Computed values

gaseous SnF⁻ (triplet, anion of: tin monofluoride) was studied in PBE0-D3(BJ)//ωB97X-D3(BJ) (remark: the singlet is spin-contaminated, so the true gap is probably about twice this), where its electronic energy difference (singlet minus triplet) equals 0.22 eV.
Within r²SCAN with HSE06 band edges + a polaron self-interaction correction, Li on Mg's site in MgO [Fm-3m] (remark: such peaks were too low in GaN; this method missed its lab check on levels) is found to have a photoluminescence peak energy for radiative recombination of a conduction-band electron with the defect in charge state 0 of 4.18 eV.
RuO4 adsorbed on a full inhibitor layer of octylphosphonic acid (bound by OctPO3H2 + OH* → PC8H18O3* + H2O; 0.7 per nm²) on methyl-functionalized amorphous SiO2 (model of SiOCH) with 2.8 Si-CH3/nm² and 1.4 OH/nm² (1.45 nm² cell, gas at 10 Pa) was studied in transition-state theory on HSE06-D3(BJ)//r²SCAN+rVV10 (remark: not checked against measurements; one patch of a glass that a learned potential made; the slab may have a lower form; with estimated vibrations), where its log10(equilibrium coverage) of the molecularly adsorbed species at 250 °C, as a fraction of sites and with reactions neglected equals -7.5.
Within detailed balance with unit sticking on r²SCAN+rVV10//rev-vdW-DF2, SiF4 adsorbed on the Si/Ti termination of Ti5Si3(0001) (remark: the same calculation in rev-vdW-DF2 missed its lab check on binding energies; run without spin, with rev-vdW-DF2's change with spin added; the program warned about an electronic state) is found to have a lg(k_des/s⁻¹) at T = 200 °C of -0.5, a lg(k_des/s⁻¹) at T = 300 °C of 2.4 and a lg(k_des/s⁻¹) at T = 400 °C of 4.4.
Within HSE06-D3(BJ)//r²SCAN+rVV10, the reaction In (adatom) + Ga (top layer) → In (top layer) + Ga (adatom) (an adatom's exchange into the top layer) on adsorbate-free GaAs(110) (1.35 nm² cell) (remark: not checked against measurements) is found to have an energy of reaction of 0.48 eV.
Within r²SCAN ΔSCF, As on Ge's site in rutile GeO2 [P42/mnm] (charge +1, atom: O with 1 As at 1.83 Å and 2 Ge at 1.91 to 1.97 Å, 1.8 Å from the defect) (remark: such values missed their lab check) is found to have a ΔBE(O 1s) vs. defect-free bulk of 0.73 eV, an initial-state component of the oxygen 1s XPS chemical shift, referenced to the defect-free host of 0.85 eV and a ΔEB(O 1s) due to final-state effects (vs. the pristine host) of -0.12 eV.
Within rev-vdW-DF2, carbon interstitial in the subsurface region of Ru(0001) (1.7 C atoms/nm², most stable site up to 2.15 Å deep) is found to have a lowest of the three vibrational frequencies of C (host atoms fixed) of 525 cm⁻¹, a median of the three carbon vibration frequencies in the rigid-lattice approximation of 574 cm⁻¹ and a highest of three vibrational eigenfrequencies with only the C atom free to move of 576 cm⁻¹.
Within transition-state theory on r²SCAN+rVV10, the reaction pyridine → C5H5N* (in which the surface's Si-Si bond parts) on Si(100) (2×1) reconstructed surface with every dimer atom capped by one H (1.18 nm² cell, gas at 10 Pa) (remark: this method missed its lab check on sticking probabilities) is found to have an Arrhenius activation energy of the reaction from the adsorbed state at 250 °C of 0.91 eV, a log10 of the prefactor of the reaction from the adsorbed state in s⁻¹ at 250 °C of 11.5, a log10 of the surface reaction rate constant relative to the adsorbed state, k in s⁻¹, T = 250 °C of 2.8, a log10(k_rev/s⁻¹) at 250 °C of 6.3 and a base-10 logarithm of the per-site forward rate in s⁻¹ at 250 °C, assuming no reverse reaction of -6.7.
Within RPBE//r²SCAN+rVV10, the etch step HCl(g) → Cl (on 1 Cu) + H (on 1 O) (HCl splitting its H-Cl bond, starting over Cu and O) on bare (111)-oriented Cu2O substrate (1.24 nm² cell) (remark: not checked against measurements; the surface is metastable, as it has a lower form) is found to have a reaction energy ΔEr (product relative to isolated reactants) of -1.11 eV.
an O vacancy holding two H in amorphous In-Ga oxide (In:Ga = 3:1) was studied in DD-PBE0 (remark: a learned potential made the glass; not checked against measurements; only 4 of 8 sites gave a value; a larger cell would probably lower r2SCAN's barrier at most sites), where its scatter across sites (one standard deviation) of the lowest single-hop barrier to association of two cation-bound H atoms into H2 in charge state 0 equals 0.12 eV.
LaOs4Sb12 [Im-3] (r2SCAN structure) was studied in r²SCAN + SOC + Boltzmann transport with a constant relaxation time (remark: the same calculation in r2SCAN missed its lab check on Hall coefficients for a constant mean free path), where its weak-field ordinary Hall coefficient at 295 K equals 41.8 ×10⁻¹⁰ m³/C.
w-Ga0.75Sc0.25N:La with La at 2.08% of cation sites (stress-free, one quasi-random Ga35Sc12LaN48 cell) was studied in r²SCAN (remark: not checked against measurements), where its unit-cell dimension a equals 3.289 Å and its lattice constant c equals 5.228 Å.
Interstitial Fe in 4H-SiC [P63mc] (4H polytype, charge +2) was studied in HSE, where its on-site spring constant k_min of iron in the most compliant direction equals 24.0 eV/Å², its middle eigenvalue of the on-site force-constant matrix of Fe equals 29.2 eV/Å² and its Fe self-force constant along the stiffest principal axis equals 29.2 eV/Å².
Within a collision-limit estimate on ωB97M(2)//PBE0-D3(BJ), the gas-phase reaction SbMe2Cl → SbMe2 + Cl (remark: not checked against measurements) is found to have a log10 of the upper-bound first-order rate constant (s⁻¹) in the high-pressure limit at 200 °C of -21.8, a log10 of the upper-bound first-order rate constant (s⁻¹) in the high-pressure limit at 300 °C of -15.2 and a log10 of the upper-bound first-order rate constant (s⁻¹) in the high-pressure limit at 400 °C of -10.5.
Within PBE0-D3(BJ), the gas-phase reaction AlBr3(OH2) → AlBr3 + H2O (remark: this method missed its lab check) is found to have a DH_298 (bond dissociation enthalpy) of 104.6 kJ/mol and a molar reaction entropy Δ_rS_m at 298 K and 1 bar of 128 J/(mol K).
beta-Pt3Nb (r2SCAN structure, axes a < b < c) was studied in PBEsol + Boltzmann transport with a constant mean free path (remark: the same calculation in r2SCAN missed its lab check; the mean Hall coefficient's sign depends on the scattering that is assumed; so anisotropic that a polycrystal's value can lie far from the mean), where its orientation-averaged normal Hall coefficient at 295 K (low field, negative for n-type conduction) equals -4.40 ×10⁻¹⁰ m³/C.
F on O's site next to S on O's site in wurtzite ZnO [P63mc] (charge +1, atom: F with 4 Zn at 2.16 to 2.17 Å, part of the defect) was studied in r²SCAN ΔSCF (remark: such values missed their lab check, which had only other elements), where its F 1s core-level shift with respect to F_O in the +1 charge state equals -0.02 eV, its F 1s initial-state CLS vs. F_O (q = +1) equals -0.01 eV and its final-state contribution to the F 1s core-level shift relative to F on the O site in charge state +1 equals -0.01 eV.
the asymmetric 43.2° grain boundary (5 -8 4)/(-10 -2 1) (Σ35) in fcc Ir was studied in r²SCAN (remark: not checked against measurements), where its interfacial energy of the grain boundary equals 2.08 J/m².
N2H4* dissociation to NH2NH* + H* on (CH3)3CN/Mo(110) with 1.7 (CH3)3CN species/nm² (1.75 nm² cell) was studied in r²SCAN+rVV10//rev-vdW-DF2 (remark: the same calculation in rev-vdW-DF2 missed its lab check on clean surfaces' barriers; the clean surface's cell may differ in width), where its transition-state energy relative to that on the clean surface, both referenced to the gas phase equals 0.05 eV.
Within ωB97M-V/SMD//B3LYP-D4, NH3 attack on a SiF3-OSiH3 cluster representing SiO2 with Si–O bond rupture in aqueous medium (3 further explicit waters, etchant at 1 mol/L, associative path) (remark: this method missed its lab check; no saddle was found, so a constrained structure stands in for it) is found to have an electronic energy of the first transition state (Si-O bond formation) relative to the separated reactants of -23.8 kJ/mol.
A Zn atom (bonded to 5 O; 3.82 Å from the defect) at an O vacancy holding two H (charge 0; as two H on metals; the missing O was bonded to 2 In and 1 Ga; nearest metals Ga at 1.8 Å, In at 2.1 Å, Zn at 3.0 Å, In at 3.2 Å and Zn at 3.4 Å) in amorphous In-Ga-Zn oxide (In:Ga:Zn = 5:1:6) was studied in r²SCAN (remark: not checked against measurements; a learned potential made the glass; includes a lasting rearrangement of the glass; with the core hole its sign may differ), where its initial-state Zn 1s binding energy relative to the average for zinc in the defect-free film equals -0.07 eV and its Zn 1s BE shift (initial state only, same atom, defective minus pristine) equals 0.10 eV.
a parallel bilayer of GaS on H-MoTe2 in AbA BccB stacking (sites lettered from the bottom, anions in capitals, strained to a common lattice) was studied in HSE06-D3(BJ) on r²SCAN+rVV10 geometries (remark: not checked against measurements), where its electrostatic potential jump from the vacuum below to the vacuum above equals 10.9 mV.
Within DD-PBE0 on r²SCAN+rVV10 geometries, Ruddlesden-Popper Sr4Ti3O10 ((001) film clamped to the lattice of SrRuO3, space group I4/mmm) (remark: not checked against measurements) is found to have a computed band gap Eg of 3.44 eV.
Within CCSD(T)//ωB97X-D3(BJ), the gas-phase ion-pair formation e⁻ + Si(NHtBu) → Si⁻ + NHtBu⁺ (rearranged) + e⁻ (remark: not checked against measurements) is found to have a thermochemical threshold Eth(0 K) of 7.81 eV.
dissociative electron attachment to gas-phase LuBr3 yielding LuBr2⁻ + Br was studied in ωB97M-V//ωB97X-D3(BJ) (remark: not checked against measurements), where its thermochemical threshold Eth(0 K) equals 2.58 eV.
Within harmonic transition-state theory on r²SCAN+rVV10//rev-vdW-DF2, the reaction Co(Cp)* + O* → Co* + cyclo[CH(O)CHCHCHCH]* on Co(0001) (remark: the same calculation in rev-vdW-DF2 missed its lab check on barriers; the saddle is only one stage's, and another may be higher; a lower path, on which other bonds change too, may exist; DFT didn't follow the whole path) is found to have a log10 of the forward rate constant in site⁻¹ s⁻¹ at 200 °C and unit coverages of -12.1, a log10 of the forward rate constant in site⁻¹ s⁻¹ at 300 °C and unit coverages of -8.0, a log10 of the forward rate constant in site⁻¹ s⁻¹ at 400 °C and unit coverages of -5.0 and a log10 of the backward rate constant in site⁻¹ s⁻¹ at 300 °C and unit coverages of 0.3.
the splitting of an adsorbed N2 molecule into 2 N adatoms on W(110) was studied in harmonic transition-state theory on optB88-vdW//rev-vdW-DF2 (remark: the same calculation in rev-vdW-DF2 missed its lab check on barriers), where its log10 of the forward rate constant in s⁻¹ at 200 °C equals 10.3, its log10 of the forward rate constant in s⁻¹ at 300 °C equals 10.8, its log10 of the forward rate constant in s⁻¹ at 400 °C equals 11.2, its log10 of the backward rate constant in site⁻¹ s⁻¹ at 300 °C and unit coverages equals -8.8 and its log10 of the reactive uptake coefficient per gas-surface collision at T = 300 °C equals 0.0.
the NiSi2(553) surface (fluorite structure, unreconstructed, terrace ending in a whole Si-Ni-Si layer, vicinal to (111), lowest-energy edge termination in PBEsol at midway chemical potentials, whose least coordinated atom is Ni with 6 neighbours, stoichiometric) was studied in LDA on rescaled PBEsol geometries (remark: not checked against measurements), where its WF equals 4.81 eV.
the electron-induced breakup of a free PbI3 molecule into structurally rearranged PbI2⁺, a neutral iodine atom and 2 outgoing electrons was studied in PBE0-D3(BJ)//ωB97X-D3(BJ) (remark: not checked against measurements), where its thermochemical threshold Eth(0 K) equals 9.24 eV.
Ag on W's site in free-standing monolayer 2H-WSe2 was studied in r²SCAN+rVV10 (remark: a lower bound, as the guest's own compounds aren't counted; not checked against measurements), where its E^f(q = 0) at the W-rich limit, Ag chemical potential set by bulk fcc Ag equals 5.36 eV and its E^f(q = 0) at the Se-rich limit, Ag chemical potential set by bulk fcc Ag equals 3.74 eV.
Within transition-state theory on r²SCAN+rVV10, the reaction Al-O + NH3 → Al-NH2 + H-O of one molecule with one Al-O bond in amorphous HfAl2O5 (at one 1.82 Å bond picked as typical, with the attacked Al bonded to 5 O, and the leaving O to 3 Al at angles of 98° and 132° to the bond) (remark: not checked against measurements; a learned potential made the glass; other bonds change too; may be several orders of magnitude too high; the search is unsure in glasses with a metal; the attacked bond doesn't fully break; no tunnelling or back reaction) is found to have a log₁₀ of the pseudo-first-order rate constant per bond in s⁻¹, in equilibrium with gas at 1 bar and 25 °C of -44.9.
Within transition-state theory on optB88-vdW//r²SCAN+rVV10, the reaction O-H* + Hf(NMe2)4 → O-Hf(NMe2)3* + HNMe2 (Hf(NMe2)4 = tetrakis(dimethylamido)hafnium) on disordered RuO2/Ru(0001) with 3.8 OH nm⁻², a stand-in for ruthenium's native oxide (1.57 nm² cell, gas at 10 Pa) (remark: r2SCAN+rVV10 missed its lab check on sticking probabilities; a structure isn't fully relaxed; includes a change of the surface's moments; includes a rearrangement of the surface; its electronic state is in doubt; one patch of a glass that a learned potential made) is found to have a log10 of the net rate per site in s⁻¹ at 150 °C, ignoring competing reactions of 4.1, a log10 of the net rate per site in s⁻¹ at 250 °C, ignoring competing reactions of 4.1, a log10 of the net rate per site in s⁻¹ at 350 °C, ignoring competing reactions of 4.0 and a log10 of the net rate per site in s⁻¹ at 450 °C, ignoring competing reactions of 4.0.